First-principles data

Formula, Symmetry, Method, HfSiO₄–HfGeO₄ mixing energy (I41/amd endmembers as reference) [meV/atom]
Hf2SiGeO8, I-4m2, LDA, 9.116